Simulation summary

Cd3SSeTe in Cm
functional: DFT (PBEsol)
K0: 51 GPa

cesium gold lithium arsenide (Cs4AuLiAs2) in C2/m
functional: DFT (PBEsol)
K0: 17 GPa

Zr3C2N in P-3m1
functional: MACE-MPA-0 (machine-learned potential)
K0: 264 GPa

Ca4As2HBr in R-3m
functional: PET-OMAD-S (machine-learned potential)
K0: 30 GPa